Crystal, System, Functional, Remark, Lattice part of the thermal conductivity at 300 K with 1 × 10²¹ defects per cm³ [W/m·K]
3C-SiC, "C-site Cd (Cd_C), defect charge +1, spin moment 3 μB, phonon-electron scattering not included", HSE06 (partly with r²SCAN force constants) + T-matrix and Boltzmann transport, "the same calculation in r2SCAN missed its lab check on dopants that give free carriers; the defect's scattering is probably a little low; leaves out scattering by the defect's spin or reorientation; may not be converged in the phonon mesh; rough, as it's largely extrapolated to long waves; from a small supercell, whose images affect the defect strongly", 51.2